compound	space group	case	theory	remark	magnetization M [μ_B/atom]
ZrV	Pm$\bar{3}$m, cubic	-	r2SCAN meta-GGA	-	1.41
Cu2Sb-type MnAlGe	P4/nmm	(100) surface, 3.9 Å film	DFT-LDA	-	1.07
MnFePtNi$_{9}$	Amm2, orthorhombic	-	GGA-PBEsol	-	0.96
Co3Cu2	Immm	(001) surface, 6.3 Å film	GGA-PBE	-	1.02
α-iron	-	(001) surface, 4.2 Å slab	GGA-PBE	-	2.81
Co$_{2}$ZnSn	P4/mmm, tetragonal	(110) surface, 4.3 Å slab	GGA-PBE	-	0.64
VNiSi	F$\bar{4}$3m, cubic	-	GGA-PBEsol	-	0.29
FeCoNi$_{2}$B$_{2}$	Fmm2, orthorhombic	-	vdW-DF-cx	-	0.50
zinc oxide (ZnO)	-	(10$\bar{1}$0)-cut slab, about 11 Å thick, with nickel in place of the outermost zinc	GGA-PBE	-	0.25
RhCo$_{2}$	Immm, orthorhombic	(001) surface, 15.4 Å slab	DFT-LDA	-	1.18
WCo	P-6m2	(11-20) surface, 5.4 Å film	RPBE	-	0.30
ferric oxide (Fe$_{2}$O$_{3}$)	R$\bar{3}$c, rhombohedral	(0001) surface, 8.9 Å slab	DFT-LDA	-	1.08
TiNiTaCo$_{6}$Al$_{3}$	Pmm2, orthorhombic	-	DFT-LDA	-	0.25
B2 CoTi	Pm$\bar{3}$m, cubic	(110) surface, 8.4 Å slab	r2SCAN meta-GGA	doubtful	0.16
Ti$_{2}$ZrRuO$_{8}$	Immm, orthorhombic	-	r2SCAN meta-GGA	-	0.17
RhCo$_{4}$	Immm, orthorhombic	-	r2SCAN+rVV10	-	1.66
PdNi	P$\bar{6}$m2, hexagonal	(11$\bar{2}$0) surface, 5.3 Å slab	GGA-PBEsol	-	0.55
NbMn	Cmmm, orthorhombic	(010) surface, 4.5 Å slab	GGA-PBE	-	0.42
Fe$_{2}$Ni	P$\bar{3}$m1, trigonal	-	GGA-PBEsol	-	1.87
Ag$_{2}$Cr$_{3}$S$_{6}$Te	P$\bar{6}$2m, hexagonal	-	r2SCAN meta-GGA	-	0.17
Mn$_{2}$RuPtP$_{2}$	Pmn2$_{1}$, orthorhombic	(100) surface, 3.6 Å slab	GGA-PBEsol	-	1.27
Fe$_{4}$Co	I4/m, tetragonal	(110) surface, 4.4 Å slab	GGA-PBEsol	-	2.60
Cu3Au-type PtNi$_{3}$	-	(111) surface, 4.2 Å slab	GGA-PBE	-	0.65
Na$_{2}$CuO$_{2}$	Immm, orthorhombic	(010) surface, 6.8 Å slab	GGA-PBE	-	0.15